Computed values

## WV₃O₈ [Immm]
PBEsol results
remark: doubtful: the cell and its end members may not have kept one structure
energy of mixing ΔE_mix (reference states: VO₂ and WO₂, both in space group P42/mnm): -34.03 meV atom⁻¹